According to ωB97X-D3(BJ), the reactant complex of the gas-phase protolysis AlF3 + PH3 → Al(PH2)F2 + HF (singlet) has an interatomic distance R(Al-F) for the bond cleaved during the reaction of 1.66 Å, a bond order (Mayer) of the Al–F bond broken on going from reactants to products of 1.06, an interatomic distance R(H-P) for the bond cleaved during the reaction of 1.41 Å, a bond order (Mayer) of the H–P bond broken on going from reactants to products of 0.96, a separation of the aluminum and phosphorus atoms between which the reaction forms a bond of 2.47 Å and an Al–P Mayer BO (bond made in the reaction) of 0.54.
According to LC-ωPBE-D3(BJ)/SMD//B3LYP-D4, the aqueous oxidation of the Ge-Ge bond of Ge(OH)F2-GeH3 (a cluster model of germanium) by peracetic acid (3 further explicit waters, etchant at 1 mol/L, a second alternative to the lowest path found, multistep oxidation) (remark: this method missed its lab check; rough, as a constrained structure stands in for a saddle; ωB97M-V's barriers for Ge and SiGe are far above those from measured etch rates) has a Gibbs free energy barrier at 25 °C (largest rise from the reactants or any preceding minimum) of 131.4 kJ mol⁻¹.
According to GGA-PBEsol, the band of the rock of CH3 bonded to C (mixed with the rock of CH2 bonded to C and O; the highest in wavenumber of 3 such; one mode per cell) at the reacting site after the step O-H* + SiMe3(OEt) → O-SiMe2(OEt)* + CH4 on amorphous SiO2 surface model (OH coverage = 4.1 nm⁻²) (1.5 nm² surface cell) (remark: not checked against measurements; one small patch, and a learned potential made the glass; the product may have lower forms; rough, from few k-points) has an in-plane infrared intensity Ix + Iy per cell of 15 km/mol.
At the RPBE//r2SCAN+rVV10 level, the etch step (*Si)3SiBr + MeOH(g) → (*Si)3Si(OCH3) + HBr(g) (MeOH replacing Br) on Br-terminated Si(111) (one Br per surface Si atom) (cell area 1.15 nm²) (remark: r2SCAN+rVV10 missed its lab check on barriers) shows an energy barrier from the adsorbed reactants to the transition state of 3.38 eV, a relative TS energy (separated reactants = 0) of 3.47 eV, a reverse barrier height measured from the adsorbed product state of 3.26 eV and an effective barrier (largest energy rise from an earlier to a later state along the pathway, including desorption) of 3.47 eV.
According to CCSD(T)//ωB97X-D3(BJ), the ligand-exchange pathway from InH2Cl + SiH4 to InH3 + SiH3Cl in the gas phase (remark: not checked against measurements) has a H(products) − H(reactants) at 298 K of 41.9 kJ mol⁻¹.
According to HSE, a complex of F at the O position and Nb at the Hf position (F_O–Nb_Hf) in monoclinic hafnium oxide (ground-state configuration in each charge state) (remark: the supercell may bias an open shell's anisotropy; not checked against measurements) has an ε(+1/0) − E_VBM at ΔV/V = -1.5% (hydrostatic) of 4.157 eV, an ε(+1/0) − E_VBM at ΔV/V = +1.5% (hydrostatic) of 4.034 eV, a Fermi level above EV at which the stable charge state changes between +1 and 0, with -2% biaxial strain in the (001) plane of 4.204 eV, a Fermi level above EV at which the stable charge state changes between +1 and 0, with +2% biaxial strain in the (001) plane of 4.005 eV, a (+1/0) charge transition level above the VBM at -1% strain under uniaxial stress along [100] of 4.136 eV and a (+1/0) charge transition level above the VBM at +1% strain under uniaxial stress along [100] of 4.037 eV.
According to r²SCAN, interstitial H near the interface of amorphous Al2O3 on amorphous SiO2 (2.6 Å into the amorphous Al2O3 from interface 1, bonded to 1 O at charge +1, bonded to 2 Al at charge -1) (remark: one site in one model; a metastable level in HSE06; includes a wider rearrangement of the stack; the H stays a proton, with its electrons on the stack's own atoms; its depth differs with its charge; the same calculation in HSE06 missed its lab check) has an ε(0/-1) − E_VBM, a-Al2O3 of 1.36 eV.
At the r²SCAN level, an In atom (bonded to 5 O; 3.60 Å from the defect) at an O vacancy holding two H (charge 0; as two H on metals; the missing O was bonded to 3 In and 1 Zn; nearest metals In at 2.0 Å, In at 2.1 Å, In at 2.4 Å, Zn at 2.7 Å and In at 3.3 Å) in amorphous indium zinc oxide with an atomic In:Zn ratio of 2:1 (remark: such values missed their lab check, which had only other elements; a learned potential made the glass) shows a quadrupole coupling constant C_Q of ¹¹⁵In of 212 MHz and an asymmetry ηQ of the quadrupole coupling tensor of 0.49.
According to rev-vdW-DF2 on r2SCAN+rVV10 geometries, one triplet O2 molecule in a-Ta3N5 (most favorable site in one cell, center to nearest glass atom 2.32 Å before insertion, shortest contact after insertion 2.23 Å for O–Ta) (remark: not checked against measurements; a learned potential made the glass; bonds of the glass change; the search can miss sites where the gas takes an electron or reacts; for the intact gas, which may also react with the glass; the gas is partly an ion, which semilocal DFT favours; some of the gas's spin passes to the glass) has a solution energy E_sol (gas-phase reference, negative = bound) of -0.17 eV.
At the PW6B95-D3(BJ)//ωB97X-D3(BJ) level, the gas-phase silylation MnCp2 + SiH4 → Mn(SiH3)Cp + CpH (remark: not checked against measurements; a ground state's spin is unsure) shows an activation enthalpy at 298 K (from separated reactants, sextet path) of 132.2 kJ/mol.
At the LDA level, a bilayer of BiTeI (Te-Bi-I from the bottom) in AbC BcA stacking (sites labeled bottom to top, uppercase for anions and lowercase for cations) (remark: not checked against measurements) shows a theoretical bandgap energy of 1.2 eV.
According to r2SCAN+rVV10, a surface Cu atom (bonded to 9 Cu, and to As of the adsorbate; 0.1 Å above the adsorbate-free surface's top heavy atom) beside intact adsorbed As(NMe2)3 on Cu(111) (clean surface) (adsorbate coverage of 1.14 per nm²) has a lower end of the Cu–Cu bond-length range of 2.51 Å, a longest Cu–Cu bond length of 2.60 Å and a Cu–As(ads) bond length of 2.34 Å.
At the PBE0-D3(BJ)//ωB97X-D3(BJ) level, gaseous ZrF4(PH3) (name: tetrafluoro(phosphine)zirconium) (remark: not checked against measurements; another form is lower in this method) shows an AEA to a weakly bound anionic complex of fragments of 0.33 eV and a VDE of the anion (dissociated into weakly bound fragments) of 2.08 eV.
At the ωB97M-V//ωB97X-D3(BJ) level, the ligand-exchange pathway from NbH2F3 + SiH4 to NbH3F2 + SiH3F in the gas phase (remark: not checked against measurements) shows a H(products) − H(reactants) at 298 K of -1.3 kJ mol⁻¹, a ΔG_rxn (100 °C, 1 bar) of -6.3 kJ mol⁻¹, a ΔG_rxn (200 °C, 1 bar) of -7.7 kJ mol⁻¹, a ΔG_rxn (300 °C, 1 bar) of -9.1 kJ mol⁻¹ and a ΔG_rxn (400 °C, 1 bar) of -10.5 kJ mol⁻¹.
According to BEEF-vdW on rescaled rev-vdW-DF2 geometries, the O adsorbate on a stepped Ir(211) slab (O coverage 1.4 atoms/nm², lowest-energy site) (remark: the same calculation in rev-vdW-DF2 missed its lab check on pure metals) has an adsorption energy of O relative to H2O(g) − H2(g) (negative = exothermic) of -0.08 eV.
According to BEEF-vdW on rescaled rev-vdW-DF2 geometries, Si-terminated tetragonal WSi2(112) with one W atom 5.1 Å below the surface replaced by Ir (remark: the same calculation in rev-vdW-DF2 missed its lab check on pure metals) has a substitutional formation energy E_form (Ir supplied by solid iridium, W removed to solid tungsten) of 0.11 eV.
At the ωB97X-D3(BJ) level, the homogeneous gas-phase protolytic reaction between RhCl2I and HI producing RhClI2 and HCl (remark: a ground state's spin is unsure) shows a d(Rh–I) of the new bond in the first product of 2.45 Å, a MBO of the newly formed Rh–I bond in product 1 of 1.21 and a Rh Hirshfeld charge (first product) of 0.32 e.
At the r²SCAN level, the (112)[1-10] symmetric tilt grain boundary in C11b MoSi2 (T = 0 K, tension along the boundary normal with fixed in-plane cell, 42-site bicrystal 4.5 Å wide at its narrowest, 14 Å boundary separation, cutoff 450 eV, ε referenced to the clean bicrystal's length) (remark: not fully relaxed) shows a max. cavity radius r_max (to nearest nucleus, ε = 12%) of 2.7 Å and a max. lateral slip, neighbouring atoms, 12% strain of 0.5 Å.
At the optB88-vdW//rev-vdW-DF2 level, the reaction RhCp(CO)2(g) + 11/12 O3(g) → Rh(s) + 3/4 CpH(g) + 5/4 CO2(g) + 2 CO(g) + 1/4 H2O(g) (remark: this method missed its lab check, putting depositions too far uphill) shows an electronic energy of reaction of -5.70 eV, a ΔG at 200 °C with each gas at 1 bar of -7.31 eV, a ΔG at 300 °C with each gas at 1 bar of -7.63 eV and a ΔG at 400 °C with each gas at 1 bar of -7.95 eV.
According to r2SCAN+rVV10, wurtzite Al0.75Sc0.25N with Zn on 4.17% of the cation sites and Hf on 4.17% of the cation sites (stress-free, one quasi-random Al32Sc12Hf2Zn2N48 cell, uniform polarization reversal through the layered hexagonal structure) has a volume per cation at the transition state of 21.90 Å^3, a c/a (TS) of 1.291 and a theoretical bandgap energy (at the transition state) of 2.2 eV.
At the PBEsol on HSE06 geometries level, a complex of Hf at the Zr position and N at the O position (Hf_Zr–N_O) in monoclinic zirconia (charge +2, spin 1/2, on the O site with 3 Zr at a mean 2.09 Å, about C1 symmetry, nucleus: Zr with 7 O at 2.03 to 2.29 Å, 3.12 Å from the atom with the most spin) (remark: the isotropic part lacks core polarization) shows a ⁹¹Zr anisotropic hyperfine coupling constant b (A∥ = a + 2b) of -3.55 MHz.
According to PBEsol on HSE06 geometries, interstitial Ta in 4H-SiC (P63mc) (4H polytype, charge +2, spin 1/2, about Cs symmetry, nucleus: Si with 3 C at 1.76 to 1.92 Å and 1 Ta at 2.26 Å, 2.26 Å from the atom with the most spin) (remark: the isotropic part lacks core polarization) has a ²⁹Si Fermi contact term of 4.39 MHz and a ²⁹Si anisotropic HFCC A_aniso (A∥ = A_iso + 2A_aniso) of 1.69 MHz.
At the LAK on r2SCAN geometries level, a Zn atom (bonded to 4 O; 3.34 Å from the defect) at interstitial H (charge +1; as a hydroxyl; nearest metals Ga at 2.2 Å, Ga at 2.4 Å, Ga at 2.6 Å, Ga at 3.1 Å and Zn at 3.3 Å) in amorphous Ga-Zn oxide (Ga:Zn = 2:1) (remark: such values missed their lab check; a learned potential made the glass) shows a ⁶⁷Zn quadrupolar coupling constant C_Q of 16.7 MHz.
According to r2SCAN on r2SCAN+rVV10 geometries, a Si atom (in SiH3; bonded to 3 H, and to N of the surface) of the adsorbed product of the step Si2H6 → SiH3* + SiH3* on bare TiN(100) surface (adsorbate coverage of 0.86 per nm²) (remark: the product may have lower forms) has a ground-state Bader charge of Si of 2.69 e, an atoms-in-molecules (AIM) charge on Si with the core vacancy present and its charge counted of 1.78 e and a gain in QTAIM electron population of the adsorbate due to the core hole (exaggerates the charge transfer) of 0.86.